Calculated properties

crystal & system & functional & result \\
\hline
gaseous SnMe3(iPr) & name: isopropyltrimethyltin & ωB97X-D3(BJ) & E$_{ZPE}$ 5.497 eV \\
gaseous HfF4(NH3)⁺ & doublet, in loosely held pieces, cation of: amminetetrafluorohafnium & ωB97X-D3(BJ) & E$_{ZPE}$ 1.148 eV \\
gaseous Ge(GeH3)Cl3⁻ & doublet, anion of: trichloro(germyl)germane & ωB97X-D3(BJ) & E$_{ZPE}$ 0.720 eV; min. harmonic vib. freq. 60 cm⁻¹; maximum harmonic vibrational wavenumber 2141 cm⁻¹ \\
gaseous WF6(NMe3) & name: hexafluoro(trimethylamine)tungsten & ωB97X-D3(BJ) & E$_{ZPE}$ 3.852 eV \\
gaseous In(OMe) & name: methoxoindium & ωB97X-D3(BJ) & E$_{ZPE}$ 1.097 eV; min. harmonic vib. freq. 61 cm⁻¹; maximum harmonic vibrational wavenumber 3049 cm⁻¹ \\
gaseous TeO & name: tellurium monoxide & ωB97X-D3(BJ) & E$_{ZPE}$ 0.055 eV; vibrational constant ω$_{e}$ 881 cm⁻¹ \\
gaseous OsS3⁻ & doublet, anion of: osmium trisulfide & ωB97X-D3(BJ) & E$_{ZPE}$ 0.120 eV \\
gaseous CoMe(CO)2 & name: dicarbonyl(methyl)cobalt & ωB97X-D3(BJ) & E$_{ZPE}$ 1.353 eV \\
gaseous PbO⁻ & doublet, anion of: lead monoxide & ωB97X-D3(BJ) & E$_{ZPE}$ 0.043 eV; vibrational constant ω$_{e}$ 697 cm⁻¹ \\
gaseous RhFCl2 & name: dichlorofluororhodium & ωB97X-D3(BJ) & E$_{ZPE}$ 0.119 eV \\
gaseous In(OH2)⁻ & triplet, in loosely held pieces, anion of: aquaindium & ωB97X-D3(BJ) & E$_{ZPE}$ 0.597 eV \\
gaseous WCl5(SH)⁺ & doublet, cation of: pentachloro(sulfanyl)tungsten & ωB97X-D3(BJ) & E$_{ZPE}$ 0.458 eV; min. harmonic vib. freq. 46 cm⁻¹; maximum harmonic vibrational wavenumber 2727 cm⁻¹ \\
gaseous ReOF3⁺ & doublet, cation of: trifluorooxorhenium & ωB97X-D3(BJ) & E$_{ZPE}$ 0.279 eV; min. harmonic vib. freq. 110 cm⁻¹; maximum harmonic vibrational wavenumber 1176 cm⁻¹ \\
gaseous RhF5 & name: rhodium pentafluoride & ωB97X-D3(BJ) & E$_{ZPE}$ 0.316 eV; min. harmonic vib. freq. 162 cm⁻¹; maximum harmonic vibrational wavenumber 743 cm⁻¹ \\
gaseous SiH3(NSi2H6) & name: trisilylamine (TSA) & ωB97X-D3(BJ) & E$_{ZPE}$ 2.271 eV \\
gaseous GaH(OH2) & name: aquahydridogallium & ωB97X-D3(BJ) & E$_{ZPE}$ 0.779 eV; min. harmonic vib. freq. 176 cm⁻¹; maximum harmonic vibrational wavenumber 3946 cm⁻¹ \\